Simulation summary

At the rev-vdW-DF2 level, the band of the O-H stretch of hydrogen-bonded OH bonded to Mo and Si (one mode per cell) at the reacting site after the step Mo(CO)6 → Mo(CO)5* + CO on SiO2(101) (α-cristobalite, 4.9 single silanols/nm²) (A_cell = 1.6 nm²) (remark: the product may have lower forms) shows a mean bond length ⟨r⟩ of the stretching bonds of 0.991 angstrom.
According to r²SCAN+rVV10, the band of the Si-H stretch of SiH bonded to three Si (one mode per cell) at the reacting site after the step SiH2Cl2(g) → SiHCl2* + H* (at two bonded surface atoms (bare Ge and bare Ge)) on otherwise H-saturated Si(110) surface (A_cell = 1.3 nm²) (remark: the product may have lower forms) has a mean bond length ⟨r⟩ of the stretching bonds of 1.492 angstrom and a Cartesian harmonic force constant k coupling the two atoms along their bond of 16.1 eV/Å².